* reaction Ru(CH3)Cp(CO)2* → RuCp(CO)2* + CH3* on Ru(0001) precovered with 6.3 CH3 per nm², 1.59 nm² cell: harmonic transition-state theory on rev-vdW-DF2 (remark: this method missed its lab check on clean surfaces' barriers; the layer rearranges into a higher form than its reference, and a lower one may exist; the search may have missed a lower arrangement of the layer; may be too fast, as any rise to the separated fragments isn't counted) log10 of the forward rate coefficient in s⁻¹ at 200 °C 4.6, log10 of the forward rate coefficient in s⁻¹ at 300 °C 6.0, log10 of the forward rate coefficient in s⁻¹ at 400 °C 7.0